Calculated properties

MgPbTi₂O₆ (I4mm) was studied in DFT-LDA (remark: doubtful: the cell and its end members may not have kept one structure), where its mixing energy relative to PbTiO₃ and MgTiO₃ in the P4mm structure equals 3.138 meV atom⁻¹.